1. ordered Mg₀.₅Hg₀.₅Te [No. 8]: DFT-LDA electron effective mass m* 0.09 m_0
2. BeMgSe2 [I-42d]: PET-OMAD-S (machine-learned potential) (remark: without LO-TO splitting) highest-frequency Γ mode without LO–TO splitting 502 cm⁻¹
3. BaSr3Mg2As4 [Cm]: GW (G0W0@r²SCAN) calculated E_g 1.83 eV
4. Ge₅SSe₂Te₂ [No. 160]: MACE-MPA-0 (machine-learned potential) lowest optical-branch frequency at the BZ center (negative for an imaginary mode) -77.48 cm⁻¹
5. RhPt [I41/amd]: vdW-DF (remark: without LO-TO splitting) highest-frequency Γ mode without LO–TO splitting 192 cm⁻¹
6. W2NiPt [Pmmm]: optB88-vdW density of electronic states g(E) within roughly 0.2 eV on either side of the Fermi level 0.800 states/eV per atom, average v_F 3.557 10⁵ m/s
7. Hf₂TiS₅Se [No. 8], +4.5% uniaxial strain along [100], other dimensions held: HSE06+D3(BJ) calculated E_g 1.11 eV
8. GeCu [P63/mmc]: TM formation energy per atom 0.05 eV/atom
9. BeCdZn₃Se₅ [No. 44]: optPBE-vdW volume 23.7 Å^3/atom
10. Mo₃S₂SeTe₃ [No. 8], at 2 GPa: r²SCAN+rVV10 calculated smallest direct gap 1.137 eV
11. In₂SiBi₂ [No. 12]: mBEEF (remark: doubtful: it includes the strain energy of another functional's geometry) formation energy per atom 0.31 eV/atom
12. MgCN2 [R-3m], at 4 GPa: HSE06@PBE calculated smallest direct gap 5.980 eV